First-principles data

[DFT-r2SCAN] CaRhIn in Pnma, #62: V/N = 22 A^3/atom
[r2SCAN+rVV10] Na2ZnS2 in Ibam, #72: ΔHf = -1.2 eV per atom